Computed values

Crystal, Space group, Method, Remark, top zone-centre optical mode [cm-1]
AgS₂Sc, P3m1, PBEsol, without LO-TO splitting, 355
Mg3ZnSTe3, R3m, PET-OMat-S (machine-learned potential), without LO-TO splitting, 287
CoCu, Pm-3m, EAM (force field), without LO-TO splitting, 260
Hf₃Ir₂Nb₃, Pmm2, PBEsol, without LO-TO splitting, 285
CuIn₄Y₅, P4/mmm, PET-OMat-S (machine-learned potential), without LO-TO splitting, 146
IrNbO₆Pb₂, Fm-3m, SevenNet-l3i5 (machine-learned potential), without LO-TO splitting, 780
As₆Cu₆Hf₂Ta, P-31m, PET-MAD-S 1.6 (machine-learned potential), without LO-TO splitting, 261
Ir₂Nb₅Ta, P-4m2, SevenNet-l3i5 (machine-learned potential), without LO-TO splitting, 271